Computed values

monoclinic Cu5AuAgIn5 (Cm) / SevenNet-l3i5 (machine-learned potential) / average volume per atom 19.3 A^3/atom
tetragonal LaZn3Al (I4mm), under an applied pressure of 2 GPa / vdW-DF-C09 / DOS near EF (about ±0.2 eV) 0.440 states/eV per atom
InAl6As3Sb4 (R3m) / DFT-r2SCAN / CBM effective mass 0.12 m₀
hexagonal palladium(II) sulfide (P6_3/mmc) / rVV10 / calculated band gap 0.00 eV; vs experiment: PdS (P42/m): band gap = 1.6 eV